Q: What does r2SCAN meta-GGA give for an O atom (bonded to 2 In, 1 Ga and 1 Zn; 3.24 Å from the defect) at interstitial H (charge -1; as a hydroxyl; nearest metals Zn at 2.5 Å, Zn at 2.5 Å, In at 2.6 Å, Ga at 2.7 Å and Ga at 2.9 Å) in low-density amorphous InGaZnO$_4$ (5.53 g/cm³) (remark: not checked against measurements; a learned potential made the glass; metals trap two of the electrons, and in HSE06 such forms are almost never as stable as charge +1; without the cell's charged background, about 0.2 eV higher per unit of positive charge; with the core hole its sign may differ)?
A: The initial-state O 1s binding-energy shift (relative to its element's mean in the defect-free film) is 0.19 eV and the initial-state O 1s binding-energy shift (relative to the same atom without the defect) is -0.32 eV.